DFT results

With HSE06-D3(BJ)//r2SCAN+rVV10, we obtain for the etch step F(g) → F (on its neighbour Si), with the surface's Si-Si parted (the first reaction of F• near the Si-Si back bond of (*Si)2(*SiF)SiF) on (2×1) Si(100) with F on every dimer atom, one each (1.18 nm² surface cell) (remark: not checked against measurements) a reaction energy with the separated reactants as the zero of energy of -3.13 eV.